Computed values

At the r2SCAN+rVV10 level, the (100) surface of SnIrSe (space group P21/c) shows a surface energy σ of 1.32 J/m^2. At the r²SCAN level, the (301) surface plane of Bi12AlO20 (space group #197) (remark: perhaps lowered by a distortion) shows a surface energy σ of 0.43 J/m^2. At the r²SCAN level, the (013) surface plane of NbV3C2 (space group #74) shows a surface energy σ of 2.93 J/m^2. According to r²SCAN, the (112) surface plane of TiNb7Ga24 (space group #123) has a surface energy σ of 1.55 J/m^2. At the r2SCAN+rVV10 level, the (105) surface of BaAu2S2 (space group I41/amd) shows a surface energy σ of 0.64 J/m^2. According to r2SCAN+rVV10, the (102) surface plane of SbTe5 (space group #10) has a surface energy σ of 0.38 J/m^2. According to r²SCAN, the (100) surface of In3Se2S2 (space group C2/m) has a surface energy σ of 0.16 J/m^2. According to PBEsol, the (111) surface plane of NaTl-type LiIn has a surface energy σ of 0.53 J/m^2. According to r²SCAN, the (20-1) surface plane of Mn4FeGa (space group #8) has a surface energy σ of 1.76 J/m^2. According to r²SCAN, the (110) surface plane of RbAg3Te2 (space group #12) has a surface energy σ of 0.29 J/m^2. At the LDA level, the (0001) surface plane of Ni2SnSe3 (space group #164) (nonmagnetic calculation) shows a surface energy σ of 0.41 J/m^2. At the r²SCAN level, the (10-11) surface of CoCN2 (space group P63/mmc) shows a surface energy σ of 0.87 J/m^2. At the r²SCAN level, the (0001) surface plane of Ti2AlC MAX phase shows a surface energy σ of 2.16 J/m^2. According to r²SCAN, the (01-15) surface plane of CdInAsTe (space group #160) has a surface energy σ of 0.51 J/m^2. At the r²SCAN level, the (211) surface plane of cadmium diarsenide (space group #98) (remark: may be polar) shows a surface energy σ of 0.63 J/m^2. According to r2SCAN+rVV10, the (213) surface plane of thallium tetracyanoborate (space group #88) has a surface energy σ of 0.22 J/m^2.